Simulation summary

| crystal | space group | theory | result |
|---|---|---|---|
| Pd5Sb2Te2 | C2/m | r2SCAN | free-carrier plasma energy without interband screening 3.53 eV; smallest principal value of unscreened ħω_p 2.92 eV; lowest plasmon energy 15.14 eV; −ε_1/ε_2 at 633 nm 0.64; α_s (opaque sample) 35 %; visible light transmission (VLT) through a 10 nm film 29 % |
| CrSCl | Pmmn | r²SCAN+rVV10 | on-site magnetic moment m_Cr 2.76 μB; on-site magnetic moment m_S -0.11 μB |
| Mg2Sb | C2/m | r2SCAN | interband contribution to ε_2 at 0.5 eV 14; interband contribution to ε_2 at 0.75 eV 15; interband contribution to ε_2 at 1 eV 13; interband contribution to ε_2 at 1.25 eV 12; interband contribution to ε_2 at 1.5 eV 13; interband contribution to ε_2 at 2 eV 14 |
| C11H8BrHgI2N3O | C2/m | r²SCAN+rVV10 | average atomic basin volume of mercury from Bader analysis 25.2 Å^3; average atomic basin volume of carbon from Bader analysis 9.6 Å^3; average atomic basin volume of oxygen from Bader analysis 18.5 Å^3; average atomic basin volume of nitrogen from Bader analysis 14.2 Å^3; average atomic basin volume of hydrogen from Bader analysis 6.4 Å^3; average atomic basin volume of iodine from Bader analysis 48.1 Å^3 |
| GaMoO4F | P4/nmm | r2SCAN | EFG V_zz (F) 14.4 ×10²¹ V/m²; η_Q(F) 0.00 |
| CrRhPd2 | P4/mmm | r2SCAN | EFG V_zz (Pd) -3.55 ×10²¹ V/m²; η_Q(Pd) 0.96; size of the Pd NMR quadrupolar coupling C_Q 56.6 MHz; highest zero-field quadrupole resonance frequency of the Pd nuclei 15.1 MHz |
| Na3Pm2BiSe6 | C2/m | r²SCAN+rVV10 | volume 26.5 Å^3/atom |
| rhombohedral K2Sn2O3 | R-3m | r2SCAN | first-neighbor distance r(Sn–O) 2.04 Å; first-neighbor distance r(K–O) 2.94 Å |